We ran DFT-HSE06 on a (11-20) surface slab of CdSiP2 (thickness t ≈ 8 Å (ordered-cell indices), As substitution at the outermost P sites) and found that its ionisation energy is 5.41 eV.
We ran DFT-PBEsol on wurtzite AlSb(10-10) surface in P63mc (11.3 Å slab) and found that its ionisation energy is 4.88 eV. In the lab, AlSb (F-43m) shows an ionisation energy of 5.2 eV.